First-principles data

With r2SCAN+rVV10, we obtain for InSnF3 (Cmcm) an In-site Vzz of -6.07 ×10²¹ V/m², an In quadrupolar asymmetry parameter ηQ of 0.36, a modulus of the indium nuclear quadrupole coupling e²Qq/h of 113 MHz, a highest nuclear quadrupole resonance frequency of indium of 18.7 MHz, a Sn-site Vzz of -25.0 ×10²¹ V/m² and a Sn quadrupolar asymmetry parameter ηQ of 0.06.
Calculations on GdY7O12 (I2_12_12_1) with r2SCAN yield a Gd-site Vzz of -14.8 ×10²¹ V/m², a Gd quadrupolar asymmetry parameter ηQ of 0.53, a modulus of the gadolinium nuclear quadrupole coupling e²Qq/h of 453 MHz and a highest nuclear quadrupole resonance frequency of gadolinium of 237 MHz.
Calculations on C10H7F2N3O (P-1) with r2SCAN+rVV10 yield an O-site Vzz of -17.4 ×10²¹ V/m², an O quadrupolar asymmetry parameter ηQ of 0.21, a modulus of the oxygen nuclear quadrupole coupling e²Qq/h of 10.8 MHz and a highest nuclear quadrupole resonance frequency of oxygen of 3.21 MHz.
Calculations on Y3NiIr2In3 (P-62m) with r2SCAN yield an In-site Vzz of -1.84 ×10²¹ V/m², an In quadrupolar asymmetry parameter ηQ of 0.51, a modulus of the indium nuclear quadrupole coupling e²Qq/h of 34.4 MHz and a highest nuclear quadrupole resonance frequency of indium of 5.61 MHz.
With r2SCAN, we obtain for Ca2SnBiN (P4/mmm) a Ca-site Vzz of -7.23 ×10²¹ V/m², a Ca quadrupolar asymmetry parameter ηQ of 0.14, a modulus of the calcium nuclear quadrupole coupling e²Qq/h of 7.13 MHz, a highest nuclear quadrupole resonance frequency of calcium of 1.53 MHz, a Sn-site Vzz of -2.67 ×10²¹ V/m² and a Sn quadrupolar asymmetry parameter ηQ of 0.00.
Calculations on La6SnS5 (C2/m) with r2SCAN+rVV10 yield a Sn-site Vzz of 0.86 ×10²¹ V/m² and a Sn quadrupolar asymmetry parameter ηQ of 0.32.
Calculations on CsYSeS (P6_3mc) with r2SCAN+rVV10 yield a Se-site Vzz of 0.39 ×10²¹ V/m², a Se quadrupolar asymmetry parameter ηQ of 0.00, a S-site Vzz of -0.56 ×10²¹ V/m², a S quadrupolar asymmetry parameter ηQ of 0.00, a modulus of the sulfur nuclear quadrupole coupling e²Qq/h of 0.943 MHz and a highest nuclear quadrupole resonance frequency of sulfur of 0.472 MHz.
With r2SCAN, we obtain for Y2MnNi2 (Immm) an Y-site Vzz of 3.31 ×10²¹ V/m², an Y quadrupolar asymmetry parameter ηQ of 0.53, a Mn-site Vzz of 7.66 ×10²¹ V/m², a Mn quadrupolar asymmetry parameter ηQ of 0.36, a modulus of the manganese nuclear quadrupole coupling e²Qq/h of 61.1 MHz and a highest nuclear quadrupole resonance frequency of manganese of 17.9 MHz.
Calculations on Sc2W3Si4 (Pnma) with r2SCAN yield a Sc-site Vzz of -1.01 ×10²¹ V/m², a Sc quadrupolar asymmetry parameter ηQ of 0.77, a modulus of the scandium nuclear quadrupole coupling e²Qq/h of 5.36 MHz and a highest nuclear quadrupole resonance frequency of scandium of 1.07 MHz.
With r2SCAN, we obtain for Ca2NiPdZn (Imm2) a Zn-site Vzz of 6.82 ×10²¹ V/m², a Zn quadrupolar asymmetry parameter ηQ of 0.75, a modulus of the zinc nuclear quadrupole coupling e²Qq/h of 20.1 MHz and a highest nuclear quadrupole resonance frequency of zinc of 5.55 MHz.
With r2SCAN, we obtain for Ni6Rh2Zn (C2/m) a Rh-site Vzz of -1.64 ×10²¹ V/m², a Rh quadrupolar asymmetry parameter ηQ of 0.69, a Zn-site Vzz of 2.35 ×10²¹ V/m², a Zn quadrupolar asymmetry parameter ηQ of 0.10, a modulus of the zinc nuclear quadrupole coupling e²Qq/h of 6.94 MHz and a highest nuclear quadrupole resonance frequency of zinc of 2.08 MHz.
Calculations on MnAu6Zn2 (C2/m) with r2SCAN yield a Mn-site Vzz of -3.51 ×10²¹ V/m², a Mn quadrupolar asymmetry parameter ηQ of 0.74, a modulus of the manganese nuclear quadrupole coupling e²Qq/h of 28.0 MHz, a highest nuclear quadrupole resonance frequency of manganese of 7.74 MHz, a Zn-site Vzz of -2.56 ×10²¹ V/m² and a Zn quadrupolar asymmetry parameter ηQ of 0.22.
With r2SCAN, we obtain for Mg3PdAu (Cmcm) a Pd-site Vzz of -1.63 ×10²¹ V/m², a Pd quadrupolar asymmetry parameter ηQ of 0.12, a modulus of the palladium nuclear quadrupole coupling e²Qq/h of 26.0 MHz and a highest nuclear quadrupole resonance frequency of palladium of 7.77 MHz.
With r2SCAN, we obtain for MnFe14Ge (Cmmm) a Mn-site Vzz of 4.50 ×10²¹ V/m², a Mn quadrupolar asymmetry parameter ηQ of 0.18, a modulus of the manganese nuclear quadrupole coupling e²Qq/h of 35.9 MHz, a highest nuclear quadrupole resonance frequency of manganese of 10.7 MHz, a Ge-site Vzz of 1.70 ×10²¹ V/m² and a Ge quadrupolar asymmetry parameter ηQ of 0.10.
Calculations on Sc2NiAl4Si2 (I4/mmm) with r2SCAN yield a Si-site Vzz of -0.08 ×10²¹ V/m² and a Si quadrupolar asymmetry parameter ηQ of 0.00.
Calculations on LiSr2CoN2 (P4_2/mnm) with r2SCAN yield a N-site Vzz of 1.17 ×10²¹ V/m², a N quadrupolar asymmetry parameter ηQ of 0.53, a modulus of the nitrogen nuclear quadrupole coupling e²Qq/h of 0.579 MHz and a highest nuclear quadrupole resonance frequency of nitrogen of 0.511 MHz.
Calculations on AgGa6 (P4/mmm) with r2SCAN yield an Ag-site Vzz of -0.02 ×10²¹ V/m².
With r2SCAN, we obtain for CaYNi4Si4 (P4/mmm) a Ca-site Vzz of -0.75 ×10²¹ V/m², a Ca quadrupolar asymmetry parameter ηQ of 0.00, a modulus of the calcium nuclear quadrupole coupling e²Qq/h of 0.738 MHz, a highest nuclear quadrupole resonance frequency of calcium of 0.158 MHz, an Y-site Vzz of -0.24 ×10²¹ V/m² and an Y quadrupolar asymmetry parameter ηQ of 0.00.
With r2SCAN, we obtain for FeV4S8 (P6_3/mmc) a Fe-site Vzz of 11.7 ×10²¹ V/m² and a Fe quadrupolar asymmetry parameter ηQ of 0.97.
Calculations on RbKBe2Cl6 (C2/c) with r2SCAN+rVV10 yield a Rb-site Vzz of -1.99 ×10²¹ V/m², a Rb quadrupolar asymmetry parameter ηQ of 0.76, a modulus of the rubidium nuclear quadrupole coupling e²Qq/h of 6.41 MHz, a highest nuclear quadrupole resonance frequency of rubidium of 3.50 MHz, a K-site Vzz of 0.90 ×10²¹ V/m² and a K quadrupolar asymmetry parameter ηQ of 0.80.
With r2SCAN+U, we obtain for MgZnNiMnTi4O12 (P1) a Mn-site Vzz of 1.57 ×10²¹ V/m², a Mn quadrupolar asymmetry parameter ηQ of 0.32, a modulus of the manganese nuclear quadrupole coupling e²Qq/h of 12.5 MHz and a highest nuclear quadrupole resonance frequency of manganese of 3.69 MHz.
Calculations on Rh2GeSb (Pmn2_1) with r2SCAN yield a Ge-site Vzz of 8.12 ×10²¹ V/m², a Ge quadrupolar asymmetry parameter ηQ of 0.70, a modulus of the germanium nuclear quadrupole coupling e²Qq/h of 38.5 MHz, a highest nuclear quadrupole resonance frequency of germanium of 6.15 MHz, a Sb-site Vzz of -12.7 ×10²¹ V/m² and a Sb quadrupolar asymmetry parameter ηQ of 0.69.
With r2SCAN+rVV10, we obtain for Tl3Pb2US6 (C2/m) a Pb-site Vzz of -2.62 ×10²¹ V/m² and a Pb quadrupolar asymmetry parameter ηQ of 0.57.
With r2SCAN, we obtain for Rb2KHg2F7 (I4/mmm) a Rb-site Vzz of -3.84 ×10²¹ V/m², a Rb quadrupolar asymmetry parameter ηQ of 0.00, a modulus of the rubidium nuclear quadrupole coupling e²Qq/h of 12.4 MHz, a highest nuclear quadrupole resonance frequency of rubidium of 6.20 MHz, a K-site Vzz of 0.43 ×10²¹ V/m² and a K quadrupolar asymmetry parameter ηQ of 0.00.